DFT results

Formula & System & Theory & Remark & Formation energy in charge state -1 [eV] \\
\hline
Cl_i in a-In-Ga-Zn-O (In:Ga:Zn = 3:2:1) & at a site where it rests at charge -1 as a chloride ion, with Cl bonded to Ga at 2.41 Å, Zn at 2.63 Å, In at 2.68 Å, Fermi level at the conduction band minimum, against ½Cl2 & HSE & a learned potential made the glass; not checked against measurements; one site in one model & -0.71 \\